Simulation summary

Formula; Space group; Functional; Remark; Result
PbSi6C7; R3m; GFN1-xTB (tight binding); -; hole mass (harmonic mean over directions) 1.581 m_e
Mg1 O4 Pt1 Zn1; Imma; GGA-PBEsol; -; "hole mass (harmonic mean over directions) 1.676 m_e; shear modulus (Hill average) 61.17 GPa; Young's modulus (Hill average) 162.2 GPa; Poisson's ratio (Hill average) 0.326; longitudinal speed of sound in a polycrystal 5.599 km/s; transverse speed of sound in a polycrystal 2.846 km/s"
Ag3 Br4 Cs1; Pm3̄m; GGA-PBEsol; doubtful; hole mass (harmonic mean over directions) 0.733 m_e
ordered Sn₀.₅Si₀.₅O₂; P2/c; r²SCAN; doubtful; hole mass (harmonic mean over directions) 2.004 m_e
BiNbO4; Cmc21; GGA-PBEsol; -; hole mass (harmonic mean over directions) 1.458 m_e
Ag1 Ba1 Hf1 Na1 Se4; I4̄; GGA-PBEsol; -; hole mass (harmonic mean over directions) 0.620 m_e
Br2 Cl1 Cs3; P3̄m1; GGA-PBEsol; doubtful; hole mass (harmonic mean over directions) 1.866 m_e
As3 Ga7 P4; R3m; GGA-PBEsol; -; "hole mass (harmonic mean over directions) 0.152 m_e; shear modulus (Hill average) 48.61 GPa; Young's modulus (Hill average) 120.7 GPa; elastic constant C11 150.8 GPa; elastic constant C12 45.70 GPa"
Bi1 Cl6 Li2 Rb1; R3̄; r2SCAN+D4; -; hole mass (harmonic mean over directions) 3.725 m_e
RbTlO; R3m; DFT-LDA; -; "hole mass (harmonic mean over directions) 1.538 m_e; shear modulus (Hill average) 16.48 GPa; Young's modulus (Hill average) 42.64 GPa; elastic constant C11 58.89 GPa; elastic constant C12 25.95 GPa"
Br6 Cs1 In2 Y1; R3; HISS; -; "hole mass (harmonic mean over directions) 1.019 m_e; shear modulus (Hill average) 1.85 GPa; Young's modulus (Hill average) 5.28 GPa; elastic constant C11 16.28 GPa; elastic constant C12 14.42 GPa; elastic constant C13 9.00 GPa"
Li2CaZnSb2; P-4m2; r²SCAN; -; hole mass (harmonic mean over directions) 0.352 m_e